According to HSE06, the (101) surface of CuInSn in P42/mmc (3.6 Å film) (remark: doubtful: it includes the strain energy of another functional's geometry) has a surface energy of 0.57 J/m2.
At the r²SCAN+rVV10 level, VCu$_{2}$(10-10) in #191 (film thickness 17.9 Å) (remark: doubtful: it includes the strain energy of another functional's geometry) shows a surface energy of 2.87 J/m2.
According to r2SCAN, TaW$_{2}$(001) in #12 (film thickness 18.2 Å) has a surface energy of 3.59 J/m2.
According to PET-OMat-S (machine-learned potential), the (110) surface of Sc2RhZn in P4/mmm (6.8 Å film) has a surface energy of 1.27 J/m2.
At the PET-OMat-S (machine-learned potential) level, the (111) surface of Tl2PtCl6 in Fm-3m (16.8 Å film) shows a surface energy of 0.04 J/m2.
According to HSE06, V$_{2}$AuS$_{4}$(100) in #44 (film thickness 6.3 Å) (remark: doubtful: it includes the strain energy of another functional's geometry) has a surface energy of 0.87 J/m2.
According to r2SCAN, ScRu$_{2}$CoGa$_{4}$(11-20) in #166 (film thickness 10.6 Å) has a surface energy of 1.53 J/m2.
According to SOGGA, Pt$_{3}$O$_{4}$(111) in #223 (film thickness 8.1 Å) has a surface energy of 1.70 J/m2.